Simulation summary

[rev-vdW-DF2] bond scission in HCOOH* to give HCO* and OH* on Mo(321) with a pre-existing CO adlayer of density 9.0 nm⁻², slab area 1.11 × 10⁻¹⁴ cm² per cell (remark: the layer has a lower arrangement that the search missed; the barrier may be too high, as the path starts above the reactants' lowest state; the layer rearranges into a higher form than its reference, and a lower one may exist; the search may have missed a lower arrangement of the layer): breaking C-O bond distance at the TS = 1.75 Å, rigid-slab imaginary frequency at the first-order saddle point, given as a positive number = 265 cm^-1, q_ads(TS), net Bader charge = -0.87 e, zero-point vibrational energy correction to the forward reaction barrier = -0.05 eV
[r²SCAN+rVV10] Ta(110) with 0.8 F per nm² on its terrace, etch step *TaF4 + *F → TaF5(g) (the Ta is an adatom, and takes F from the terrace), 1.23 nm² cell (remark: other bonds change too): tantalum-fluorine distance in the transition-state geometry, for the bond that forms = 2.25 Å, length of the shortest of 3 scissile Ta-F bonds in the transition-state geometry = 2.28 Å, Ta–F separation at the saddle point (longest of 3 bonds broken in the reaction) = 4.02 Å, lower bound on the magnitude of the transition-state imaginary frequency = 30 cm^-1
[r²SCAN] non-crystalline Ga2O3, O atom (bonded to 3 Ga; 3.18 Å from the defect) at interstitial H (charge -1; as H on metal; nearest metals Ga at 1.6 Å, Ga at 2.5 Å, Ga at 3.0 Å, Ga at 3.2 Å and Ga at 3.3 Å) (remark: not checked against measurements; a learned potential made the glass; usually not the lowest form at this charge; includes a lasting rearrangement of the glass; without the cell's charged background, about 0.2 eV higher per unit of positive charge; with the core hole its sign may differ): O 1s binding energy shift in the initial-state approximation, relative to the O mean in the pristine film = -0.30 eV, O 1s BE shift (initial state only, same atom, defective minus pristine) = -0.41 eV
[r²SCAN] an extra B atom in amorphous TiSi, in one cell, at the highest saddle of the easiest endless path, with nearby atoms Si 1.93, Si 2.01, Ti 2.27, Ti 2.38, Ti 2.42, Ti 2.58, Ti 2.85 Å away (remark: a learned potential made the glass; no mode is imaginary here, as the unstable one also moves the host): lowest of the three normal-mode frequencies of boron in a rigid host = 277 cm^-1, middle of the three B normal-mode frequencies in a rigid host = 435 cm^-1, highest of the three normal-mode frequencies of boron in a rigid host = 727 cm^-1
[r²SCAN] barium difluoride in Fm-3m, #225, fluorite phase, (001)[110] shear deformation with the remaining strain components free to relax (remark: not checked against measurements; in r2SCAN an instability sets in before the peak): engineering shear strain γ at the ideal shear strength = 28 %
[r²SCAN+rVV10] bare rutile TiO2(110), band of the symmetric Mo-O stretch of O bonded to Mo and two Ti (mixed with the Mo-O stretch of O bonded to Mo and Ti; one mode per cell) at the reacting site after the step MoO2Cl2 → MoO2Cl* + Cl*, 1.1 nm² cell (remark: the product may have lower forms; less sure, as it couples to atoms that were held): portion of the band attributable to the stated motion = 46 %
[r²SCAN] In vacancy in the interface region of Al2O3 on In-terminated InP(001), 3.5 Å into the InP from interface 1, the upper cation-terminated (001) face of InP against Al2O3, at a site bonded to 4 P, Fermi level at the VBM of InP, against tetragonal In (remark: one site in one model; the defect moves or rebonds away from this site; not checked against measurements): ΔH_f (q = +1) = 1.52 eV, ΔH_f (q = 0) = 2.59 eV
[r²SCAN] wurtzite GaN in P63mc, Al on Ga's site next to interstitial Be, charge +2, Cs symmetry, local vibrational mode: the 9th highest of 10 found about its light atoms, in a phonon gap (remark: its lab check passed, but had no case like this; further local modes may be missing): harmonic frequency = 359 cm^-1
[r²SCAN] C2/m β-Ga2O3 with 1.67% Nb substitution on the Ga sublattice (6.3×10²⁰ dopants/cm³), periodic array of neutral dopants, site beside 6 O, at the undoped r2SCAN lattice, a competing form, moved to the site beside 4 O, site symmetry m (remark: not checked against measurements): energy relative to the preferred form with site symmetry m = 0.65 eV, average first-shell distance around niobium = 1.932 Å, minimum nearest-neighbor bond length d_min of Nb = 1.865 Å, maximum nearest-neighbor (NN) distance d_max of Nb = 1.974 Å, Nb displacement from the substitutional site = 0.35 Å, total spin moment per impurity = 1 Bohr magnetons
[r²SCAN+rVV10] Zn adatom on freestanding 1T-PtSe2 (monolayer) with an isolated Pt vacancy (remark: this method missed its lab check; may not be converged; the highest hop lies on one face, not in the crossing): ΔE_TS for atom permeation, referenced to the gas-phase atom = -0.39 eV, transition-state energy for passing through the sheet, relative to bulk Zn = 1.30 eV, transition-state energy of through-layer migration, adatom on the pristine layer as reference = -0.11 eV
[r²SCAN+rVV10//rev-vdW-DF2] AlF adsorbed on Al-terminated Ni2Al3(10-11) (remark: the same calculation in rev-vdW-DF2 missed its lab check on binding energies): adsorption Gibbs free energy ΔG_ads(T, p) at T = 200 °C and p = 10 Pa, harmonic approximation = -1.25 eV, adsorption Gibbs free energy ΔG_ads(T, p) at T = 300 °C and p = 10 Pa, harmonic approximation = -1.02 eV, adsorption Gibbs free energy ΔG_ads(T, p) at T = 400 °C and p = 10 Pa, harmonic approximation = -0.79 eV
[RPBE on rescaled r²SCAN geometries] Pt2Si in I4/mmm, free-standing 1.83 nm thick (112) film, 9 atomic layers (remark: not checked against measurements): E − E_bulk per atom at 0 K = 0.126 eV atom⁻¹, excess energy normalized by the nominal surface area at 0 K = 1.17 J/m2
[transition-state theory on r²SCAN+rVV10] single Ru adatom on monolayer MoTe2 (remark: this method missed its lab check on barriers; the adatom is metastable, as it's lower once it enters or rearranges the surface): rate constant k_hop(25 °C) per path, easiest direction = 0.0071 s⁻¹, rate constant k_hop(100 °C) per path, easiest direction = 7.2 s⁻¹, rate constant k_hop(250 °C) per path, easiest direction = 19000 s⁻¹, rate constant k_hop(400 °C) per path, easiest direction = 1.5e+06 s⁻¹
[rev-vdW-DF2] otherwise H-passivated (110) surface of Si, band of the Si-H stretch of SiH bonded to Ge and two Si (one mode per cell) beside the reacting site before the step SiH2Cl2(g) → SiH2Cl* + Cl* (at two bonded surface atoms (bare Si and bare Ge)), computational cell 1.3 nm² in area: harmonic vibrational frequency = 2049 cm^-1
[PW6B95-D3(BJ)//ωB97X-D3(BJ)] SiH(CH3)(OH)2···H2O precursor complex on the gas-phase protolysis pathway to SiH(OH)3 + CH4, spin multiplicity 1 (remark: not checked against measurements): relative enthalpy ΔH at 298 K (isolated reactants taken as zero) = -24.2 kJ/mol
[r²SCAN ΔSCF on r²SCAN+rVV10 geometries] amorphous InGaZnO4 with 6.9 OH groups/nm², surface O atom (bonded to Ga, and to Zr of the adsorbate; 0.1 Å above the adsorbate-free surface's top heavy atom) beside the adsorbed product of the step O-H* + O-Zr(NEtMe)3* → (O)2Zr(NEtMe)2* + HNEtMe (earlier: Zr(NEtMe)4 binds at O-H and loses NEtMe as HNEtMe), surface concentration Γ = 0.86 nm⁻² (remark: its lab check passed, but had no case like this; one small patch, and a learned potential made the glass; the surface is metastable, as it has a lower form; the product may have lower forms): O 1s core-level binding energy (CLBE, from the surface's pre-adsorption vacuum level, aligned to one measured peak) = 535.04 eV, O 1s BE shift from the substrate signal = 0.49 eV, initial-state part of BE(O 1s) − BE(substrate O 1s) = 0.02 eV, O 1s XPS shift due to final-state effects, measured from the substrate's own peak = 0.47 eV
[PBEsol ΔSCF on r²SCAN+rVV10 geometries] bare In0.5Ga0.5As(110), Cl atom (bonded to Cl) of intact adsorbed Cl2, coverage 0.69 per nm² (remark: not checked against measurements; the alloy is an ordered stand-in; at best metastable, as a reacted form is lower; less sure, as electrons probably drifted into a level that the hole pulls down): chemical shift ΔE_b of the chlorine 2p3/2 binding energy relative to chlorine bonded to chlorine in Cl2 vapour = -6.49 eV
[RPBE//rev-vdW-DF2] step 1,3-cyclohexadiene* → cyclo[CH2CHCHCHCHCH]* + H* on Rh(111) bearing a precoverage of 3.0 CH2CHCH2 per nm², 1.01 nm² cell, chd: 1,3-cyclohexadiene (remark: the barrier may be too high, as the path starts above the reactants' lowest state; the layer rearranges into a higher form than its reference, and a lower one may exist; any barrier to entering the layer is left out): transition-state level on the energy profile, with the gas-phase reactant as zero = 1.90 eV
[r²SCAN+rVV10] clean wurtzite ZnO(10-10), surface O atom (bonded to 3 Zn, and to Si of the adsorbate; 0.2 Å above the adsorbate-free surface's top heavy atom) beside reacted SiMe3Cl (split into C3H9Si (on O) and Cl (on Zn)), surface concentration Γ = 0.75 nm⁻² (remark: other products may be lower): min. O-Zn bond distance = 2.05 Å, distance from O to its farthest bonded Zn neighbor = 2.10 Å, surface–adsorbate O–Si bond length = 1.70 Å
[optB88-vdW//rev-vdW-DF2] the reaction Si2H6* → SiH3SiH2* + H* on Si-terminated NbSi2(10-12) precovered with 3.9 N(CH3)2 per nm², 1.53 nm² cell (remark: the same calculation in rev-vdW-DF2 missed its lab check on clean surfaces' barriers; the layer rearranges into a higher form than its reference, and a lower one may exist; an adsorbed state may be short-lived): activation energy from the adsorbed reactant = 0.02 eV
[r²SCAN+rVV10//rev-vdW-DF2] Ni(PF3)4* → Ni(PF3)3* + PF3* on I-precovered (3.9 nm⁻²) Ni/Si-terminated NiSi(111), slab area 1.54 × 10⁻¹⁴ cm² per cell (remark: the same calculation in rev-vdW-DF2 missed its lab check on clean surfaces' barriers): activation energy from the adsorbed reactant = 1.35 eV, transition-state level on the energy profile, with the gas-phase reactant as zero = 0.69 eV
[RPBE//r²SCAN+rVV10] bare GaAs(001)c(4×4)α slab, reaction Ga(C2H5)3(g) → Ga(C2H5)2* + C2H5* (dissociative adsorption; Ga(C2H5)2 goes to the As atom and C2H5 to the Ga atom) at the two atoms of one dimer (bare Ga and bare As), the block's central dimer, A_cell = 1.28 nm² (remark: not checked against measurements): E_ads before reaction (negative = bound) = 0.68 eV, energy of reaction, from isolated reactants to product = -0.34 eV
[r²SCAN-D4//ωB97X-D3(BJ)] intermediate of the gas-phase oxidative addition Ru(dmbd)(CO)2 + PH3 → RuH(dmbd)(PH2)(CO)2, singlet, with both the old and the new bonds; dmbd: 2,3-dimethylbutadiene (remark: not checked against measurements): relative enthalpy ΔH at 298 K (isolated reactants taken as zero) = -75.5 kJ/mol
[r²SCAN + transition-state theory with a kT/h prefactor] structural model 3 of the Si(001)/SiO2 interface, Si dangling bond (backed by three Si, a centre of the Pb family) near the interface, 0.9 Å into the Si from interface 1, total charge 0, reaction: Si-H + HF → Si-F + H2 (remark: one path at one site in one model; not checked against measurements): log10 of the zero-point-energy-corrected forward reaction frequency in Hz (s⁻¹) at 125 °C = -5.0, log10 of the zero-point-energy-corrected forward reaction frequency in Hz (s⁻¹) at 400 °C = 2.6